Computed values

SiH(NMe2)3 adsorbed on bare AlN(10-10) (intact molecule, surface coverage 1.08 nm^-2) was studied in r²SCAN+rVV10 (remark: at best metastable, as a reacted form is lower in r2SCAN+rVV10), where its minimum N-Al distance between adsorbate N and surface Al equals 2.10 Å, its largest Δd(Si-N) on adsorption equals 0.090 Å, its largest Δd(C-N) on adsorption equals 0.052 Å and its largest Δd(Si-H) on adsorption equals -0.031 Å.

Within rev-vdW-DF2, NO on Al-terminated gamma-TiAl(110) is found to have a nearest surface Al distance from adsorbate N of 1.92 Å, a nearest surface Ti distance from adsorbate N of 1.97 Å, a nearest surface Al distance from adsorbate O of 1.88 Å, a nearest surface Ti distance from adsorbate O of 2.14 Å and an internal N-O bond length of the adsorbate of 1.44 Å.

Within r²SCAN+rVV10, atomic N adsorbed on a-Al2O3 with 7.2 OH nm⁻² (at an adsorbate coverage of 0.90 per square nanometre) (remark: one small patch, and a learned potential made the glass; the surface is metastable, as it has a lower form; at best metastable, as a reacted form is lower in r2SCAN+rVV10; a bond of the surface opens) is found to have a minimum N-Al distance between adsorbate N and surface Al of 1.87 Å and a minimum N-O distance between adsorbate N and surface O of 1.34 Å.

(CH3)3CNH2 on the Al-terminated (110) surface of Al3Ta was studied in rev-vdW-DF2, where its nearest surface Al distance from adsorbate N equals 2.10 Å, its C–C bond length in the adsorbate equals 1.53 Å and its internal C-N bond length of the adsorbate equals 1.51 Å.

Within vdW-DF2, NH on the bare NiAl(110) surface (intact molecule, surface coverage 1.08 nm^-2) is found to have a minimum N-Al distance between adsorbate N and surface Al of 1.90 Å.

aniline adsorbed on clean Al(111) (intact molecule, surface coverage 0.91 nm^-2) was studied in r²SCAN+rVV10, where its minimum N-Al distance between adsorbate N and surface Al equals 2.20 Å, its largest Δd(C-N) on adsorption equals 0.042 Å and its largest Δd(N-H) on adsorption equals 0.010 Å.